Formula & Space group & Theory & Remark & K0 [GPa] & measured \\
\hline
MnCoNi6 & Pmm2 & PET-OMat-S (machine-learned potential) & - & 155 & - \\
TiCrCN & P4/mmm & MACE-MPA-0 (machine-learned potential) & not the ground state & 204 & - \\
Cs2HfCl3I3 & R3m & SevenNet-l3i5+D3(BJ) (machine-learned potential) & - & 11 & - \\
ZrSnS4 & P-3m1 & PBE+D3(BJ) & - & 38 & - \\
InGaTe2 & P4/mmm & DFT-PBEsol & - & 52 & - \\
elemental silver & - & DFT-PBEsol & - & 119 & bulk modulus = 101 GPa \\
Mg2PdAl & F-43m & PET-MAD-S 1.6 (machine-learned potential) & - & 80 & - \\
CdAg6Cl8 & Fm-3m & GFN1-xTB (tight binding) & - & 55 & - \\